Computed values

Q: What does r²SCAN+rVV10//rev-vdW-DF2 give for the reaction cyclo[CH(Si)CHCHCHCH]* → (Cp)* + Si* on Co/Si-terminated CoSi2(110) (remark: the same calculation in rev-vdW-DF2 missed its lab check)?
A: The activation barrier relative to the adsorbed reactant is 0.84 eV.

Task: estimate the rev-vdW-DF2 result for the reaction RhCl3* → RhCl2* + Cl* on Si-terminated MnP-type RhSi(011) (axes b < a < c) precovered with 7.6 Cl per nm² (surface cell area 1.58 nm²) (remark: this method missed its lab check on clean surfaces' barriers; the layer rearranges into a higher form than its reference, and a lower one may exist).
Answer: E$_{TS}$(covered) − E$_{TS}$(clean), both relative to the gas phase 1.90 eV

Q: What does r²SCAN+rVV10 give for the band of the rock of CH3 bonded to Si (mixed with the rock of CH3 bonded to Ru and Si; the higher in wavenumber of 2 such; one mode per cell) at the reacting site before the step SiMe3* → SiMe2* + Me* (earlier: SiMe3(NMe2) dissociates at its bond to NMe2) on bare Ru(0001) (1.0 nm² cell) (remark: such values missed their lab check in r2SCAN+rVV10)?
A: The harmonic vibrational wavenumber ν̃ is 820 cm⁻¹ and the harmonic frequency ω of the deuterated analog (D for H) is 656 cm⁻¹.

Task: estimate the r²SCAN+rVV10//rev-vdW-DF2 result for CH$_{3}$CH$_{2}$CH$_{2}$CH$_{2}$* → CH$_{3}$CH$_{2}$CH$_{2}$CH* + H* on Si-terminated ZrSi$_{2}$(021) (c < a < b) (remark: the same calculation in rev-vdW-DF2 missed its lab check).
Answer: activation barrier relative to the adsorbed reactant 1.15 eV

Task: estimate the HSE06 on r²SCAN geometries result for an O atom (bonded to 2 In and 1 Zn; 3.45 Å from the defect) at interstitial H (charge +1; as a hydroxyl; nearest metals In at 2.6 Å, Ga at 2.6 Å, In at 2.7 Å, In at 3.1 Å and In at 3.2 Å) in amorphous phase of In-Ga-Zn-O with 2:1:3 cation stoichiometry (remark: such values missed their lab check; a learned potential made the glass; includes a lasting rearrangement of the glass).
Answer: ¹⁷O quadrupole coupling constant (C_Q) 5.89 MHz

Q: What does RPBE//rev-vdW-DF2 give for SiH$_{4}$* dissociation to SiH$_{3}$* + H* on the (10$\bar{1}$2) face of Si-terminated NbSi$_{2}$ carrying 3.9 N(CH$_{3}$)$_{2}$ per nm² (surface cell area 1.53 nm²) (remark: the layer rearranges into a higher form than its reference, and a lower one may exist)?
A: The reverse barrier referenced to the products adsorbed separately is 0.46 eV and the E$_{TS}$(covered) − E$_{TS}$(clean), both relative to the gas phase is 0.81 eV.

Task: estimate the r²SCAN+rVV10 result for one Cs atom on an ideal, vacancy-free GaSe ML membrane (freestanding) (transition state for permeation through the layer).
Answer: vertical distance from the sheet midplane 2.77 angstrom, Bader effective charge of Cs, positive for electron loss 0.74 e, Hirshfeld magnetic moment of Cs 0.06 Bohr magnetons, total spin magnetic moment 1 Bohr magnetons, shortest Cs-Se distance 3.04 angstrom and sheet deformation energy 6.11 eV

Task: estimate the RPBE-D3//r²SCAN+rVV10 result for HBr adsorbed on hydroxylated monoclinic ZrO2(-111), with 2.3 terminal OH, 2.3 bridging OH and 2.3 H2O per nm² (coverage 0.75 per nm², reacted: split into Br (on Zr) and H (on O), 1 Br-H bond opened) (remark: not checked against measurements; other products may be lower).
Answer: E$_{ads}$ for reactive adsorption from the gas phase (negative if exothermic) -1.49 eV

Task: estimate the LDA on r²SCAN+rVV10 geometries result for a slab model of the monoclinic ZrO$_{2}$ ($\bar{1}$11) surface (P21/c, free-standing, 6 cation layers) (bare, Nb_Zr (1) and N_O (1) per 44 Å² cell, both in the outermost cation layer) (remark: not checked against measurements).
Answer: Nb solution energy with monoclinic NbON as source and monoclinic ZrO$_{2}$ as sink 0.152 eV per Nb and doping-induced shift of the dopant-side vacuum level relative to the far-side vacuum level -0.13 eV

Task: estimate the r2SCAN result for Ta substituting for Cu at the (112)[1-10] symmetric tilt grain boundary in θ-CuAl2 (substituting for Cu 0.2 Å from the boundary plane, one solute atom per 0.83 nm²) (remark: not checked against measurements).
Answer: solute segregation energy, referenced to a substitutional site in bulk CuAl$_{2}$ (negative values favour segregation) -1.05 eV

Q: What does HSE06 on r²SCAN+rVV10 geometries give for layered hexagonal phase of AlN containing zinc at 12.5% and tin at 12.5% of the cation sites, constrained to stay flat (stress-free, Al$_{36}$Zn$_{6}$Sn$_{6}$N$_{48}$ SQS supercell, one configuration) (remark: this method missed its lab check)?
A: The calculated band gap (counting any defect levels) is 2.29 eV.

Q: What does LAK on r²SCAN geometries give for a Ga atom (bonded to 4 O; 2.67 Å from the defect) at interstitial H (charge -1; as H on metal; nearest metals Ga at 1.6 Å, Ga at 1.7 Å, Ga at 2.7 Å, Ga at 3.1 Å and Ga at 3.1 Å) in amorphous In-Ga-O with In:Ga = 1:5 (remark: such values missed their lab check; a learned potential made the glass; usually not the lowest form at this charge)?
A: The ⁷¹Ga quadrupole coupling constant (C_Q) is 17.6 MHz.

Task: estimate the r²SCAN+rVV10 result for a single F adatom on bare rutile TiO2(110) (remark: may depend on the cell and k-mesh; depends on the slab's thickness).
Answer: minimum adatom–Ti distance at the TS of the lowest-barrier hop 2.11 angstrom, vertical distance above the clean surface's outermost atom at the saddle of the minimum-barrier hop 0.30 angstrom, Bader charge at the transition state for the most favourable hop -0.71 e and unsigned Hirshfeld spin moment of the adatom in the transition state for the easiest hop 0.01 Bohr magnetons

Task: estimate the optB88-vdW//rev-vdW-DF2 result for the reaction 2 WOCl4(g) + 3 SiH4(g) → W(s) + WO2Cl2(g) + 3 SiCl2(g) + 6 H2(g) (remark: this method missed its lab check, putting depositions too far uphill).
Answer: ΔE$_{el}$ for the reaction 1.52 eV, Gibbs free energy change at 200 °C for gaseous reactants and products each at 1 bar -2.03 eV, Gibbs free energy change at 300 °C for gaseous reactants and products each at 1 bar -2.69 eV and Gibbs free energy change at 400 °C for gaseous reactants and products each at 1 bar -3.37 eV

Task: estimate the ωB97X-D3(BJ) result for the gas-phase protolysis Rh(Me-amd)(CO)2 + HCl → RhCl(CO)2 + HMe-amd (HMe-amd: N,N'-dimethylacetamidine, Me-amd: N,N'-dimethylacetamidinate).
Answer: reaction entropy ΔS$_{r}$ (298 K, 1 bar) 50.5 J/(mol K)

Q: What does HSE06 on r²SCAN geometries give for an O atom (bonded to 3 In; 3.07 Å from the defect) at an O vacancy holding one H (charge -1; as H on metal; the missing O was bonded to 3 In; nearest metals In at 1.8 Å, In at 2.1 Å, In at 2.7 Å, In at 3.5 Å and In at 3.6 Å) in amorphous In-Zn-O with In:Zn = 2:1 (remark: such values missed their lab check; a learned potential made the glass; it may ionize in a larger cell; metals trap two of the electrons, and in HSE06 such forms are almost never as stable as charge +1)?
A: The ¹⁷O quadrupole coupling constant (C_Q) is 5.54 MHz.

Task: estimate the LC-ωPBE-D3(BJ)/SMD//B3LYP-D4 result for the aqueous oxidation of the Si-Si bond of Si(SiH3)2F-SiH3 (a cluster model of silicon) by H2O2 with HCl (3 further explicit waters, etchant at 1 mol/L, its parts already together, one-step oxidation) (remark: this method missed its lab check).
Answer: ΔG of the reactant complex vs. separated reactants (25 °C) 14.8 kJ/mol, transition-state Gibbs free energy relative to separated reactants, formation of 2 Si-O bonds with Si-Si and O-O cleavage and 2 H transfers at 25 °C 121.6 kJ/mol and ΔG of the product complex vs. separated reactants (25 °C) -498.0 kJ/mol

Q: What does rev-vdW-DF2 give for an ordered monolayer of the carboxylic acid C12H24O2 (R-COOH → RCOO* + ½ H2, R = undecyl) on bare Pt(111) surface (3.75 molecules per square nanometre, with 1 in the computational cell) (remark: this kind of calculation missed its lab check; such changes were mostly too negative)?
A: The change in work function after coating (Δφ) is -1.89 eV.

Task: estimate the HISS + transition-state theory with a kT/h prefactor result for an intact Si–O bond close to the SiO$_{2}$/polar-face 4H-SiC interface in model 3 (0.2 Å into the amorphous SiO2 from interface 1, the Si face, (0001), of 4H-SiC against SiO2, total charge 0, reaction: Si-O + NH3 → Si-NH2 + H-O) (remark: one path at one site in one model; the bonds that change differ from those named; not checked against measurements).
Answer: decadic logarithm of the forward rate constant in 1/s, corrected for zero-point energy, at 125 °C -14.9, decadic logarithm of the forward rate constant in 1/s, corrected for zero-point energy, at 400 °C -3.3, decadic logarithm of the ZPVE-corrected rate constant of the reverse reaction in s⁻¹ at 125 °C -2.1 and decadic logarithm of the ZPVE-corrected rate constant of the reverse reaction in s⁻¹ at 400 °C 4.3

Task: estimate the harmonic transition-state theory on RPBE//rev-vdW-DF2 result for the reaction Ru(chd)(CO)3* → Ru(CO)3* + chd* on Al-terminated RuAl(100) precovered with 22.3 Ru per nm² (1.61 nm² cell, chd: 1,3-cyclohexadiene) (remark: the barrier may be too high, as the path starts above the reactants' lowest state; the program warned about an electronic state; the search may have missed a lower arrangement of the layer; may be too fast, as any rise to the separated fragments isn't counted).
Answer: reactive sticking coefficient at 300 °C (log10) 0.0

Q: What does r²SCAN+rVV10 give for a bilayer of WSSe (Se-W-S from the bottom) on WSSe (S-W-Se from the bottom) in AbA BcB stacking (under a vertical pressure of 1 GPa, sites lettered from the bottom, anions in capitals) (remark: not checked against measurements)?
A: The E$_{v}$(Γ) vs. top-surface vacuum level is -5.815 eV, the layer 1 contribution to the VBM (layers counted from the bottom) is 45 %, the layer 2 contribution to the VBM (layers counted from the bottom) is 55 %, the energy of the conduction band bottom at 0.55 of the Γ-to-K line with the top-side vacuum level set to zero is -4.262 eV, the wavefunction weight on layer 1 from the bottom at the conduction band edge E$_{c}$ is 58 % and the wavefunction weight on layer 2 from the bottom at the conduction band edge E$_{c}$ is 42 %.

Task: estimate the r2SCAN result for a Zn atom (bonded to 4 O; 3.43 Å from the defect) at an O vacancy (charge 0; the missing O was bonded to 4 Zn; nearest metals Zn at 1.6 Å, Zn at 1.7 Å, Zn at 1.8 Å, Zn at 2.4 Å and Zn at 3.4 Å) in amorphous In-Zn-O with In:Zn = 1:2 (remark: not checked against measurements; a learned potential made the glass; with the core hole its sign may differ).
Answer: Zn 1s BE shift (initial state only) vs. mean Zn BE of the defect-free film 0.23 eV and defect-induced initial-state shift in the Zn 1s binding energy of the same atom -0.01 eV

Task: estimate the r2SCAN result for Al diffusion via vacancies in vanadium nitride (#187) (initial configuration Al on N site plus V(N), ground-state pair has Al shifted to the V site) (remark: this method missed its lab check; a structure wasn't relaxed in its final electronic state; an upper bound).
Answer: activation energy for diffusion with a frozen-in vacancy concentration 2.10 eV

Q: What does HSE06-D3(BJ)//r²SCAN+rVV10 give for the etch step (*Ge)2(*GeH)GeBr + HBr(g) → (*Ge)2GeBr2 + *GeH2 (HBr breaking the Ge-Ge dimer bond) on Ge(100)-(2×1):H with one H per dimer atom (1.28 nm² surface cell) (remark: not checked against measurements)?
A: The ΔE$_{ads}$ prior to reaction (< 0 when bound) is -0.30 eV, the energy change on forming the product from the separated reactants is -0.11 eV and the relative energy of the product at the best site found (separated reactants as zero) is -0.54 eV.